DFT results

Within rev-vdW-DF2, adsorbed CH3CH(CH3)OH → adsorbed CH3CH(CH3)O + adsorbed H on Ru(0001) bearing 3.1 Me-amd ligands per nm² (1.59 nm² cell, Me-amd: N,N'-dimethylacetamidinate) is found to have an O-H bond length in the transition state (breaking bond) of 1.39 Å, an abs(ν_imag) at the TS, rigid slab of 1089 cm-1, a total net Bader charge of the adsorbed species in the TS geometry of -0.43 e and a zero-point energy correction to the forward activation energy of -0.21 eV.

the reaction H2O* → OH* + H* on Mo(321) precovered with 10.8 F per nm² (1.11 nm² cell) was studied in rev-vdW-DF2 (remark: the barrier may be too high, as the path starts above the reactants' lowest state; the layer rearranges into a higher form than its reference, and a lower one may exist), where its O-H bond length in the transition state (breaking bond) equals 1.22 Å, its abs(ν_imag) at the TS, rigid slab equals 1270 cm-1, its total net Bader charge of the adsorbed species in the TS geometry equals -0.31 e and its zero-point energy correction to the forward activation energy equals -0.18 eV.